Computed values

Calculations on Ag$_2$Bi$_2$CuFr$_3$ [P$\bar{1}$] (ordered, space group P$\bar{1}$, 33% unlike pairs) with r2SCAN meta-GGA (remark: doubtful: it includes the strain energy of another functional's geometry) yield an energy relative to the C2/m order with 67% unlike pairs of -0.096 meV/atom.